Computed values

YScAlN₃ in P3m1, neutral Sc vacancy (site 1 of 2), supercell size: 48 atoms / hybrid DFT (HSE06) / computed largest eigenvalue gap in the neighborhood of the Fermi level 0.401 eV / total spin magnetic moment of the cell 3 μ_B / largest on-site spin moment 0.364 μ_B